RPBE run on Σ3(33-2)/(-1 -1 14)[1-10] asymmetric tilt boundary of body-centered cubic tungsten (remark: not checked against measurements) finished: work of separation = 5.67 J/m2
DFT (r2SCAN) run on fcc Cu(001)/O (3.5 atoms/nm²)/fcc Cu(001) interface, stack given from the bottom upwards, close-packed rows aligned (remark: this method missed its lab check; an idealized interface) finished: minimum work of separation = 2.52 J/m2
RPBE run on Σ65 (740)[001] symmetric tilt grain boundary in fcc Rh (remark: not checked against measurements) finished: work of separation = 3.10 J/m2
DFT-PBEsol run on the Σ13 (320)[001] symmetric tilt grain boundary in bcc Mo (remark: not checked against measurements) finished: work of separation = 4.91 J/m2